Q: What does HSE06 give for InGa3Al2As2Sb4 [P1] (P1 ordering, 43% unlike pairs)?
A: The density is 5.062 g/cm³, the mean distance to the nearest neighbour is 2.544 Å, the lattice constant a is 7.417 Å, the lattice constant b is 9.569 Å and the lattice constant c is 9.577 Å.

Q: What does r2SCAN give for Hf3PdNi2 [P4/mmm]?
A: The density is 12.69 g/cm³, the mean distance to the nearest neighbour is 2.762 Å, the lattice constant a is 3.188 Å and the mean distance from the Hf site to its first shell of neighbours is 2.933 Å.

Task: estimate the PBEsol result for B20 MnGe (+1.5% strain applied along the [001] axis).
Answer: density 8.196 g/cm³, mean distance to the nearest neighbour 2.390 Å, shortest distance from Ge to its first shell of neighbours 2.390 Å, longest distance from Ge to its first shell of neighbours 2.923 Å and mean transverse strain -0.333 %

Q: What does r2SCAN give for Nb4Pt5Pd [P4/mmm]?
A: The density is 15.12 g/cm³, the mean distance to the nearest neighbour is 2.796 Å, the lattice constant a is 2.801 Å, the lattice constant c is 20.34 Å and the mean distance from the Nb site to its 12 nearest neighbours is 2.827 Å.